| formula | symmetry | case | theory | remark | result |
|---|---|---|---|---|---|
| La-doped HfO<sub>2</sub>/SiO<sub>2</sub> gate stack on Si(001) | - | Si atom (bonded to 2 O at 1.63 to 1.65 Å and 2 Si at 2.36 to 2.38 Å; bonded to the added O; 0.4 Å into the Si from the Si/SiO2 interface at the channel's lower face) at a Si dangling bond (backed by two Si and one O) with added OH (charge 0; 0.7 Å into the amorphous SiO2 from the Si/SiO2 interface at the channel's lower face) in a stack | r2SCAN ΔSCF on HSE06 geometries | atoms' shifts narrowly missed their lab check; one small model of the interface; the frozen core made Si's shifts 12% too large in test molecules | Si 2p CLS vs. the average BE inside defect-free Si 1.64 eV |
| (001)-oriented monoclinic HfO<sub>2</sub> on amorphous SiO<sub>2</sub> | - | Si atom (bonded to 3 O at 1.70 to 1.91 Å; 0.0 Å from the defect's centre; 1.4 Å into the amorphous SiO2 from the interface) at a regular Si atom (as a self-trapping site) (charge -2; 1.4 Å into the amorphous SiO2 from the interface) in a stack | HSE06 ΔSCF | atoms' shifts narrowly missed their lab check; one small model of the interface; atoms move off their sites; the frozen core made Si's shifts 12% too large in test molecules | ΔBE(Si 2p) vs. the interior mean of defect-free amorphous SiO<sub>2</sub> -2.52 eV |
| Si<sub>4</sub>O<sub>5</sub>N<sub>2</sub> layer on the (001) surface of silicon | - | Si atom (bonded to 1 O at 1.63 Å, 2 N at 1.71 to 1.72 Å and 1 Si at 2.42 Å; 1.4 Å from the defect's centre; 1.0 Å into the amorphous Si4O5N2 from the interface) at an N vacancy (charge 0; spin moment 1 μB; 0.4 Å into the amorphous Si4O5N2 from the interface) in a stack | r2SCAN ΔSCF on HSE06 geometries | atoms' shifts narrowly missed their lab check; one small model of the interface; the mean of any spin-split line; the frozen core made Si's shifts 12% too large in test molecules | ΔBE (Si 2p, same atom, with defect minus without) -0.30 eV |
| Al2O3 on Si(001) | - | Si atom (bonded to 4 Si at 2.35 to 2.37 Å; 5.6 Å from the defect's centre; 8.6 Å into the Si from the other interface) at interstitial H (charge -1; 7.4 Å into the Si from the interface) in a stack | r2SCAN ΔSCF on HSE06 geometries | atoms' shifts narrowly missed their lab check; one small model of the interface; the frozen core made Si's shifts 12% too large in test molecules | ΔBE (Si 2p, same atom, with defect minus without) -0.33 eV |
| SiO<sub>2</sub> layer on the (110) surface of silicon | - | Si atom (bonded to 2 O at 1.61 to 1.62 Å and 2 Si at 2.30 to 2.33 Å; bonded to the added O; 1.1 Å into the Si from the interface) at interstitial O (charge 0; 0.7 Å into the Si from the interface) in a stack | r2SCAN ΔSCF on HSE06 geometries | atoms' shifts narrowly missed their lab check; one small model of the interface; the frozen core made Si's shifts 12% too large in test molecules | Si 2p CLS vs. the average BE inside defect-free Si 1.19 eV |
| SiO<sub>2</sub>/4H-SiC(11-20) | - | Si atom (bonded to 3 O at 1.62 to 1.65 Å and 1 Si at 2.49 Å; 1.3 Å from the defect's centre; 3.8 Å into the amorphous SiO2 from the interface) at an O vacancy (charge 0; 3.9 Å into the amorphous SiO2 from the interface) in a stack | PBEsol ΔSCF on HSE06 geometries | atoms' shifts narrowly missed their lab check; one small model of the interface; the frozen core made Si's shifts 12% too large in test molecules | ΔBE (Si 2p, same atom, with defect minus without) -0.53 eV; initial-state contribution to the Si 2p core-level shift relative to the same atom without the defect -0.06 eV; final-state (screening) contribution to the Si 2p binding energy shift relative to the same atom in the defect-free structure -0.47 eV |
| Al<sub>0.25</sub>Ga<sub>0.75</sub>N/Si<sub>3</sub>N<sub>4</sub> heterostructure formed on the polar surfaces of Al<sub>0.25</sub>Ga<sub>0.75</sub>N | - | Si atom (bonded to 2 N at 1.81 to 1.85 Å and 2 Si at 2.25 to 2.32 Å; 1.1 Å from the defect's centre; 3.7 Å into the amorphous Si3N4 from the interface at the N face (000-1) of Al0.25Ga0.75N) at an N vacancy (charge -1; 3.7 Å into the amorphous Si3N4 from the interface at the N face (000-1) of Al0.25Ga0.75N) in a stack | HSE06 ΔSCF | atoms' shifts narrowly missed their lab check; one small model of the interface; the frozen core made Si's shifts 12% too large in test molecules | ΔBE(Si 2p) vs. the interior mean of defect-free amorphous Si<sub>3</sub>N<sub>4</sub> -1.30 eV |
| orthorhombic Hf<sub>0.5</sub>Zr<sub>0.5</sub>O<sub>2</sub>(100)/amorphous SiO<sub>2</sub> stack | - | Si atom (bonded to 4 O at 1.58 to 1.70 Å; 4.7 Å from the defect's centre; 1.0 Å into the amorphous SiO2 from the interface) at an O vacancy with added 2 H (charge +4; 0.4 Å into the amorphous SiO2 from the interface) in a stack | HSE06 ΔSCF | atoms' shifts narrowly missed their lab check; one small model of the interface; the alloy is an ordered stand-in; the passivant doesn't stay bonded at the defect; the frozen core made Si's shifts 12% too large in test molecules | ΔBE(Si 2p) vs. the interior mean of defect-free amorphous SiO<sub>2</sub> 1.06 eV |
| Si pseudomorphically strained on Si<sub>0.75</sub>Ge<sub>0.25</sub>(001) | - | Si atom (bonded to 4 Si at 2.36 to 2.37 Å; 2.9 Å from the defect's centre; 2.0 Å into the Si from the interface) at interstitial H (charge -1; 1.9 Å into the Si from the interface) in a stack | r2SCAN ΔSCF on HSE06 geometries | atoms' shifts narrowly missed their lab check; one small model of the interface; the frozen core made Si's shifts 12% too large in test molecules | ΔBE (Si 2p, same atom, with defect minus without) -0.29 eV |
| HfO<sub>2</sub>/SiO<sub>2</sub> bilayer on (001)-oriented Si<sub>0.75</sub>Ge<sub>0.25</sub> epitaxially strained to the Si lattice | - | Si atom (bonded to 1 O at 1.62 Å, 1 F at 1.78 Å, 1 Si at 2.35 Å and 1 Ge at 2.44 Å; bonded to the added F; 0.3 Å into the Si0.75Ge0.25 from the Si0.75Ge0.25/SiO2 interface at the channel's upper face) at an O vacancy with added F (charge +1; at the Si0.75Ge0.25/SiO2 interface at the channel's upper face) in a stack | HSE06 ΔSCF | atoms' shifts narrowly missed their lab check; one small model of the interface; the alloy is an ordered stand-in; the frozen core made Si's shifts 12% too large in test molecules | Si 2p BE shift (reference: mean line position inside defect-free Si<sub>0.75</sub>Ge<sub>0.25</sub>) 3.06 eV |
| SiO2 on Si3N4 | - | Si atom (bonded to 1 O at 1.62 Å and 3 N at 1.72 to 1.79 Å; bonded to the added O; 3.1 Å into the amorphous Si3N4 from the interface) at interstitial O (charge 0; 2.4 Å into the amorphous Si3N4 from the interface) in a stack | r2SCAN ΔSCF on HSE06 geometries | atoms' shifts narrowly missed their lab check; one small model of the interface; atoms move off their sites; the frozen core made Si's shifts 12% too large in test molecules | ΔBE (Si 2p, same atom, with defect minus without) 0.28 eV |
| h-BN | P63/mmc | Si on B's site next to interstitial H, at the measured lattice, charge 0, atom: Si with 1 H at 1.44 Å and 3 N at 1.68 Å, part of the defect | PBEsol ΔSCF on r2SCAN geometries | such values missed their lab check; the frozen core may make Si's shifts 10 to 20% too large | Si 2p core-level shift with respect to Si_B in the +1 charge state -2.12 eV |
| SiO<sub>2</sub>/Si<sub>0.75</sub>Ge<sub>0.25</sub>(001) stack with the Si<sub>0.75</sub>Ge<sub>0.25</sub> coherently strained to silicon | - | Si atom (bonded to 3 Si at 2.34 to 2.35 Å and 1 Ge at 2.41 Å; 2.4 Å from the defect's centre; 7.5 Å into the Si0.75Ge0.25 from the interface) at interstitial H (charge -1; 8.7 Å into the Si0.75Ge0.25 from the interface) in a stack | r2SCAN ΔSCF on HSE06 geometries | atoms' shifts narrowly missed their lab check; one small model of the interface; the alloy is an ordered stand-in; the frozen core made Si's shifts 12% too large in test molecules | ΔBE (Si 2p, same atom, with defect minus without) -0.40 eV |
| Si<sub>3</sub>N<sub>4</sub> layer on the (111) surface of silicon | - | Si atom (bonded to 4 N at 1.69 to 1.90 Å; 3.3 Å from the defect's centre; 1.4 Å into the amorphous Si3N4 from the interface) at an N vacancy (charge +1; 1.2 Å into the amorphous Si3N4 from the interface) in a stack | r2SCAN ΔSCF on HSE06 geometries | atoms' shifts narrowly missed their lab check; one small model of the interface; atoms move off their sites; the frozen core made Si's shifts 12% too large in test molecules; includes this model's interface dipole | Si 2p CLS vs. the average BE inside defect-free Si 3.47 eV |
| ZrO<sub>2</sub> on SiO<sub>2</sub>/Si(001) | - | Si atom (bonded to 3 O at 1.62 to 1.66 Å and 1 Si at 2.51 Å; 1.2 Å from the defect's centre; 2.5 Å into the amorphous SiO2 from the Si/SiO2 interface at the channel's upper face) at an O vacancy (charge 0; 2.2 Å into the amorphous SiO2 from the Si/SiO2 interface at the channel's upper face) in a stack | PBEsol ΔSCF on HSE06 geometries | atoms' shifts narrowly missed their lab check; one small model of the interface; the frozen core made Si's shifts 12% too large in test molecules; includes this model's interface dipole | Si 2p CLS vs. the average BE inside defect-free Si 2.78 eV; initial-state Si 2p CLS vs. the mean line of the defect-free Si interior 1.34 eV; final-state component of the Si 2p CLS (vs. defect-free Si interior average) 1.44 eV |